Calculated properties

crystal & system & theory & remark & result \\
\hline
CH$_2$OH* dissociation into CH$_2$* and OH* on Mo(110) & - & harmonic transition-state theory on r²SCAN+rVV10//rev-vdW-DF2 & the same calculation in rev-vdW-DF2 missed its lab check on barriers & 200 °C forward rate constant, log10(k/s⁻¹) 11.3; 300 °C forward rate constant, log10(k/s⁻¹) 11.6; 400 °C forward rate constant, log10(k/s⁻¹) 11.8; log10 k$_b$ (s⁻¹ per site, unit coverages) at 300 °C -5.9 \\
reaction Ru(acac)2(CO)2* → Ru(CH3C(O)CHC(CH2)O)(acac)(CO)2* + H* on Ru(0001) & acac: acetylacetonate & harmonic transition-state theory on rev-vdW-DF2 & this method missed its lab check on barriers & 200 °C forward rate constant, log10(k/s⁻¹) 13.0; 300 °C forward rate constant, log10(k/s⁻¹) 13.1; 400 °C forward rate constant, log10(k/s⁻¹) 13.1; log10 k$_b$ (s⁻¹ per site, unit coverages) at 300 °C -2.1; log10 of the probability of reaction per surface impingement from the gas at 300 °C 0.0 \\